First-principles data

orthorhombic F₂INaO₂ (Cmcm), lead substitutional on sodium (PbNa), site fraction 1/4; hybrid DFT (HSE06) (remark: doubtful: a missing or small moment may come from starting with too little spin, or none); theoretical widest gap near the Fermi level: 3.310 eV; theoretical gap between filled and empty levels: 0.000 eV; net spin moment of the cell: 0.000 μB; largest spin moment on one atom: 0.000 μB
trigonal ordered W₀.₅Mo₀.₅S₀.₅Te₁.₅ (P3m1); r2SCAN+rVV10; theoretical widest gap near the Fermi level: 0.293 eV; theoretical gap between filled and empty levels: 0.293 eV